Simulation summary

r2SCAN run on Au3TaSeTe3 (space group R3m) finished: enthalpy of formation = -0.3 eV atom⁻¹
rSCAN run on TiSi2O6 (space group C2) (remark: doubtful: it includes the strain energy of another functional's geometry) finished: enthalpy of formation = -3.1 eV atom⁻¹
SevenNet-l3i5 (machine-learned potential) run on RuTaHf2 (space group P4/mmm) finished: enthalpy of formation = -0.3 eV atom⁻¹
PET-MAD-S 1.6 (machine-learned potential) run on ZnZr2Cd2 (space group I4/mmm) finished: enthalpy of formation = -0.2 eV atom⁻¹
PBEsol run on In3PAsSb (space group Cm) finished: enthalpy of formation = -0.1 eV atom⁻¹
HSE06 run on SnZr2Mg (space group I4/mmm) finished: enthalpy of formation = -0.4 eV atom⁻¹
MS0 run on Nb2TiBaO8 (space group P-3m1) (remark: doubtful: it includes the strain energy of another functional's geometry) finished: enthalpy of formation = -3.1 eV atom⁻¹
WC run on RhNa2O2F (space group P-3m1) (remark: doubtful: it includes the strain energy of another functional's geometry) finished: enthalpy of formation = -1.6 eV atom⁻¹
OFR2 run on TiTaB2 (space group Amm2) finished: enthalpy of formation = -0.9 eV atom⁻¹
r2SCAN+rVV10 run on AuAl4Si (space group P4/mmm) finished: enthalpy of formation = -0.2 eV atom⁻¹
PBEsol run on AuSr2P (space group R3m) finished: enthalpy of formation = -0.8 eV atom⁻¹
PET-MAD-S 1.6 (machine-learned potential) run on V5Hf (space group P-3m1) finished: enthalpy of formation = 0.1 eV atom⁻¹
SevenNet-0 (machine-learned potential) run on NbTiZr2N4 (space group I4/mmm) finished: enthalpy of formation = -1.5 eV atom⁻¹
BEEF-vdW run on Rb4Li2BiSb (space group Amm2) finished: enthalpy of formation = -0.4 eV atom⁻¹
HSE06 run on TiHfCN (space group Pmn21) (remark: doubtful: it includes the strain energy of another functional's geometry) finished: enthalpy of formation = -1.0 eV atom⁻¹
r2SCAN run on SnZn4SSe4 (space group R3m) finished: enthalpy of formation = -0.5 eV atom⁻¹
PBEsol run on Al3CoRh2 (space group P-3m1) finished: enthalpy of formation = -0.9 eV atom⁻¹
HSE06+D3(BJ) run on Si3GeS4Se4 (space group P1) finished: enthalpy of formation = -0.6 eV atom⁻¹
rSCAN run on Zn3SnTeSe3 (space group Pm) (remark: doubtful: it includes the strain energy of another functional's geometry) finished: enthalpy of formation = -0.6 eV atom⁻¹
SevenNet-l3i5 (machine-learned potential) run on La2Rh4NiPtB2 (space group I4/mmm) finished: enthalpy of formation = -0.7 eV atom⁻¹
HSE06 run on LaInZnSn (space group Pmmm) (remark: doubtful: it includes the strain energy of another functional's geometry) finished: enthalpy of formation = -0.5 eV atom⁻¹
LDA run on Cs2TeS2 (space group Cmc21) (remark: doubtful: it includes the strain energy of another functional's geometry) finished: enthalpy of formation = -0.9 eV atom⁻¹
PET-OMat-S (machine-learned potential) run on ZnPdPtTi (space group I-4m2) finished: enthalpy of formation = -0.7 eV atom⁻¹
SCAN+rVV10 run on BeAg2TiSe4 (space group I-4) finished: enthalpy of formation = -0.7 eV atom⁻¹
PET-MAD-S 1.6 (machine-learned potential) run on Nb3TaAs4P4 (space group P1) finished: enthalpy of formation = -0.7 eV atom⁻¹
HSE06 run on PdRh2Zr (space group P4/mmm) finished: enthalpy of formation = -0.9 eV atom⁻¹
PET-MAD-S 1.6 (machine-learned potential) run on ZnAl3P2 (space group C2/m) finished: enthalpy of formation = 0.1 eV atom⁻¹
PET-OMat-S (machine-learned potential) run on ThNa2As2 (space group P-3m1) finished: enthalpy of formation = -0.8 eV atom⁻¹
LDA run on TaZrTi2N4 (space group Pmm2) (remark: doubtful: it includes the strain energy of another functional's geometry) finished: enthalpy of formation = -1.9 eV atom⁻¹
PET-MAD-S 1.6 (machine-learned potential) run on HfNbC (space group P3m1) finished: enthalpy of formation = -0.7 eV atom⁻¹
vdW-DF2 run on PdRhAs (space group F-43m) (remark: doubtful: it includes the strain energy of another functional's geometry) finished: enthalpy of formation = 0.1 eV atom⁻¹
PBEsol run on ThMgLi2Te4 (space group P2/m) finished: enthalpy of formation = -1.0 eV atom⁻¹